DFT results

Compound  Symmetry  System  Theory  Surface energy γ̄ (mean of top and bottom surfaces) [J/m^2]  Directionally averaged mean tensile surface stress f [N/m]
Ti$_{3}$GaN (010)  Cmcm  1.5 Ga (out of 2 Ga) termination above 2 Ti and, on the other side, 0.5 Ga (out of 2 Ga) termination above 2 Ti  DFT (r2SCAN)  2.35  2.4
FeCo$_{3}$Ga$_{2}$ (0001)  P$\bar{3}$m1  Ga termination above Co and Ga and, on the other side, Co termination above Ga  DFT (r2SCAN)  1.94  1.0
ZrNi$_{4}$Sn (111)  F$\bar{4}$3m  Sn termination above Ni and, on the other side, 3 Ni termination above Zr  DFT (r2SCAN)  1.65  1.9
ScGeO (001)  P4/nmm  Sc termination above 2 O and, on the other side, 2 Ge termination above Sc  DFT (r2SCAN)  1.45  -0.6
YAg$_{2}$Zn$_{3}$ (10$\bar{1}$1)  P6/mmm  a half-occupied layer of Ag termination above Zn and, on the other side, a half-occupied layer of Ag termination above YZn$_{2}$  DFT (r2SCAN)  1.27  0.5
Pt$_{2}$PdAl (001)  Fmmm  PtAl termination above PtPd and, on the other side, PtPd termination above PtAl  DFT (r2SCAN)  1.96  2.4
Zr$_{3}$Ru$_{4}$In (10$\bar{1}$1)  R$\bar{3}$m  Ru termination above Zr, Ru, Zr, Ru and Zr and, on the other side, In termination above Ru  DFT (r2SCAN)  2.37  2.1
orthorhombic perovskite CaCrO$_{3}$ (010)  -  O termination above Cr and, on the other side, CaO termination above O  r2SCAN+U  1.27  1.7
Ta$_{2}$FeB$_{2}$ (110)  P4/mbm  Ta termination above 2 Fe and, on the other side, B termination above Ta$_{2}$B$_{2}$  DFT (r2SCAN)  3.58  3.8
ScPdZn  Cmcm  (001) surface, ending in ScPd over Zn and, on the other side, ending in Zn over ScPd  DFT (r2SCAN)  1.48  1.2
BaAg$_{3}$Al$_{2}$ (110)  Cmcm  Ag termination above Ag and, on the other side, Ba termination above 2 Al  DFT (r2SCAN)  0.78  0.4
YbSn$_{3}$ (110)  Pm$\bar{3}$m  2 Sn termination above YbSn and, on the other side, YbSn termination above 2 Sn  DFT (r2SCAN)  0.63  0.3